compound  space group  functional  mean Bader charge (Sc) [e]  mean Bader charge (Au) [e]  mean Bader charge (N) [e]
Sc2AuN  Cmcm, orthorhombic  r2SCAN  1.68  -1.39  -1.97